crystal & symmetry & theory & result \\
\hline
scheelite-type BaMoO₄ & I4₁/a & r²SCAN & elastic constant (C16) -11.5 GPa \\
SrRu₂Zn₂C & P4/mmm & r²SCAN & elastic constant (C11) 303 GPa; elastic constant (C12) 79.7 GPa; elastic constant (C13) 70.1 GPa; elastic constant (C33) 163 GPa; elastic constant (C44) 60.6 GPa; elastic constant (C66) 81.0 GPa \\
Bi₆O₅F₈ & P1 & r²SCAN & elastic constant (C24) -9.3 GPa; elastic constant (C25) -3.8 GPa; elastic constant (C26) 1.9 GPa; elastic constant (C34) -10.9 GPa; elastic constant (C35) -2.2 GPa; elastic constant (C36) 0.0 GPa \\
V2Rh3Pt3 & Pm & r²SCAN & elastic constant (C11) 433 GPa; elastic constant (C12) 184 GPa; elastic constant (C13) 173 GPa; elastic constant (C22) 422 GPa; elastic constant (C23) 174 GPa; elastic constant (C33) 420 GPa \\
C₅H₁₆CdCl₂O₉P₂ & P1̄ & r²SCAN+rVV10 & elastic constant (C11) 29.4 GPa; elastic constant (C12) 11.0 GPa; elastic constant (C13) 7.8 GPa; elastic constant (C22) 34.9 GPa; elastic constant (C23) 11.7 GPa; elastic constant (C33) 17.1 GPa \\
YAu₆Ga & C2/m & r²SCAN & elastic constant (C44) 27.4 GPa; elastic constant (C55) 20.0 GPa; elastic constant (C66) 26.4 GPa; elastic constant (C15) -25.0 GPa; elastic constant (C25) 1.8 GPa; elastic constant (C35) 6.0 GPa \\
Li2MgBr4 & Cmmm & r²SCAN & elastic constant (C11) 37.0 GPa; elastic constant (C12) 14.1 GPa; elastic constant (C13) 8.5 GPa; elastic constant (C22) 37.2 GPa; elastic constant (C23) 14.3 GPa; elastic constant (C33) 56.2 GPa \\
BaMgCo₂F₈ & P1̄ & r²SCAN+U & elastic constant (C45) 6.4 GPa; elastic constant (C46) 3.5 GPa; elastic constant (C56) 6.4 GPa \\
KBO₂ & R3̄c & r²SCAN & elastic constant (C11) 83.0 GPa; elastic constant (C12) 36.3 GPa; elastic constant (C13) 25.5 GPa; elastic constant (C33) 35.6 GPa; elastic constant (C44) 11.2 GPa; elastic constant (C14) -2.1 GPa \\
La₂P₄O₁₃ & C2/c & r²SCAN & elastic constant (C44) 30.5 GPa; elastic constant (C55) 33.6 GPa; elastic constant (C66) 33.3 GPa; elastic constant (C15) -2.7 GPa; elastic constant (C25) -12.0 GPa; elastic constant (C35) -27.1 GPa \\
GaVF3 & Pm-3m & r²SCAN+U & elastic constant (C11) 169 GPa; elastic constant (C12) 35.9 GPa; elastic constant (C44) 9.6 GPa \\
Mg₃CrAu₁₂ & P4/mmm & r²SCAN & elastic constant (C11) 154 GPa; elastic constant (C12) 118 GPa; elastic constant (C13) 116 GPa; elastic constant (C33) 155 GPa; elastic constant (C44) 34.0 GPa; elastic constant (C66) 35.6 GPa \\